[r2SCAN+rVV10] (101)-oriented alpha-cristobalite SiO₂ with 4.9 Q3 Si-OH surface sites per nm², band of the Si-O stretch of O bonded to Hf and Si (mixed with the bend of OH bonded to Si; the higher in wavenumber of 2 such; one mode per cell) at the reacting site after the step Hf-O-H* + SiH(NMe2)3 → Hf-O-SiH(NMe2)2* + HNMe2 (earlier: HfCl4 binds at O-H and loses Cl as HCl, then H2O replaces the grafted group's Cl with OH, releasing HCl (three times)), 1.6 nm² cell (remark: the product may have lower forms): mean bond distance of the stretching bonds = 1.604 Å, Cartesian harmonic force constant k coupling the two atoms along their bond = 27.0 eV/Å², weight of the assigned motion in the band = 34 %
[r2SCAN+rVV10] amorphous InGaZnO₄ with a surface OH density of 6.9 nm⁻², band of the C-C stretch of CH3 bonded to C (mixed with the rock of CH3 bonded to C; skeletal bend at C bonded to three C and N; the highest in wavenumber of 4 such; 2 modes per cell) at the reacting site before the step O-SiH2(NHtBu)* + H2O → O-SiH2(OH)* + tBuNH2 (earlier: SiH2(NHtBu)2 binds at O-H and loses NHtBu as tBuNH2), 1.2 nm² cell (remark: one small patch, and a learned potential made the glass): mean bond distance of the stretching bonds = 1.529 Å, Cartesian harmonic force constant k coupling the two atoms along their bond = 16.7 eV/Å², weight of the assigned motion in the band = 36 %
[rev-vdW-DF2] bare (1̄11) surface of monoclinic HfO₂, band of the antisymmetric C-H stretch of CH3 bonded to Si (3 modes per cell) at the reacting site after the step SiMe2(NMe2)2 → SiMe2(NMe2)* + NMe2*, 1.3 nm² cell (remark: the product may have lower forms): mean bond distance of the stretching bonds = 1.102 Å
[rev-vdW-DF2] clean Si(111) 2×2 adatom reconstruction, band of the symmetric As-H stretch of AsH2 bonded to Si (one mode per cell) at the reacting site after the step AsH3(g) → AsH2* + H* (at an adatom and the nearest rest atom (bare Si and bare Si)), 1.5 nm² cell (remark: the product may have lower forms): mean bond distance of the stretching bonds = 1.536 Å
[PBEsol] hydroxylated α-Al₂O₃(0001) slab bearing 15.3 bridging OH per square nanometer of surface, band of the antisymmetric C-H stretch of CH3 bonded to C (2 modes per cell) at the reacting site after the step O-H* + Ru(EtCp)2 → O-Ru(EtCp)* + EtCpH, 1.4 nm² cell (remark: the product may have lower forms): mean bond distance of the stretching bonds = 1.104 Å
[rev-vdW-DF2] β-Si3N4(0001) with 6.0 NH2 and 6.0 NH per nm², band of the Si-N stretch of NH2 bonded to Si (mixed with the motion of the slab's own bonds; one mode per cell) at the reacting site after the step N-HfCl3* + N2H4 → N-HfCl2(NHNH2)* + HCl (earlier: HfCl4 binds at N-H and loses Cl as HCl), 1.5 nm² cell (remark: the product may have lower forms): mean bond distance of the stretching bonds = 1.717 Å
[PBEsol] clean SnO₂(110) (rutile), band of the Sn-O stretch of O bonded to Hf and two Sn (mixed with the skeletal bend at Hf bonded to three Cl and three O; skeletal bend at Sn bonded to six O; one mode per cell) at the reacting site after the step HfCl4 → HfCl3* + Cl*, 1.3 nm² cell (remark: the product may have lower forms): mean bond distance of the stretching bonds = 2.132 Å
[r2SCAN+rVV10] bare (111)-oriented Al, band of the Al-C stretch of CH3 bonded to Al (one mode per cell) at the reacting site after the step SiMe3* → SiMe2* + Me* (earlier: SiMe3(NMe2) dissociates at its bond to NMe2), 1.1 nm² cell (remark: the product may have lower forms): mean bond distance of the stretching bonds = 1.983 Å, Cartesian harmonic force constant k coupling the two atoms along their bond = 10.2 eV/Å², weight of the assigned motion in the band = 75 %
[rev-vdW-DF2] bare (0001)-oriented Ru, band of the symmetric Ru-C stretch of CH2 bonded to C and three Ru (mixed with the skeletal bend at Ru bonded to C and 9 Ru; 2 modes per cell) at the reacting site after the step ZnEt* → Zn* + Et* (earlier: ZnEt2 dissociates at its bond to Et), 1.0 nm² cell (remark: the product may have lower forms): mean bond distance of the stretching bonds = 2.213 Å
[PBEsol] bare (110)-oriented W, band of the symmetric W-C stretch of C bonded to Mo, O and three W (mixed with the skeletal bend at C bonded to Mo, O and three W; the lower in wavenumber of 2 such; one mode per cell) at the reacting site after the step Mo(CO)6 → Mo(CO)5* + CO*, 1.1 nm² cell (remark: the product may have lower forms): mean bond distance of the stretching bonds = 2.204 Å
[rev-vdW-DF2] bare (110)-oriented Mo, band of the symmetric Mo-O stretch of OH bonded to three Mo (one mode per cell) at the reacting site before the step OH* → O* + H* (earlier: OH is adsorbed alone), 1.1 nm² cell: mean bond distance of the stretching bonds = 2.178 Å
[rev-vdW-DF2] (SH + H)/Ge(100)-(2×1) with one pair on every dimer and all pairs oriented alike along the row, band of the S-H stretch of weakly hydrogen-bonded SH bonded to Ge (one mode per cell) at the reacting site after the step S-H* + SiMe3(NMe2) → S-SiMe3* + HNMe2, 1.3 nm² cell (remark: the product may have lower forms): mean bond distance of the stretching bonds = 1.369 Å
[PBEsol] clean InAs(110) slab, band of the In-N stretch of N bonded to two C and In (mixed with the skeletal bend at N bonded to two C and In; one mode per cell) at the reacting site after the step SiMe3(NMe2) → SiMe3* + NMe2*, 1.6 nm² cell (remark: the product may have lower forms): mean bond distance of the stretching bonds = 2.087 Å
[r2SCAN+rVV10] hydroxylated monoclinic ZrO2(001), with 7.5 bridging OH per nm², band of the Hf-Cl stretch of Cl bonded to Hf (2 modes per cell) at the reacting site after the step O-H* + HfCl4 → O-HfCl3* + HCl, 1.1 nm² cell (remark: the product may have lower forms): mean bond distance of the stretching bonds = 2.398 Å, Cartesian harmonic force constant k coupling the two atoms along their bond = 9.1 eV/Å²
[rev-vdW-DF2] clean hexagonal La₂O₃(0001), band of the Hf-Cl stretch of Cl bonded to Hf and La (one mode per cell) at the reacting site after the step HfCl4 → HfCl3* + Cl*, 1.2 nm² cell (remark: other bonds also changed, which the equation doesn't show; the product may have lower forms): mean bond distance of the stretching bonds = 2.441 Å
[r2SCAN+rVV10] bare Ir(111), band of the C-C stretch of CH bonded to two C and Co (the lower in wavenumber of 2 such; one mode per cell) at the reacting site after the step CoCp(CO)2 → Co(C5H5)(CO)* + CO*, 1.0 nm² cell (remark: the product may have lower forms): mean bond distance of the stretching bonds = 1.425 Å, Cartesian harmonic force constant k coupling the two atoms along their bond = 27.9 eV/Å²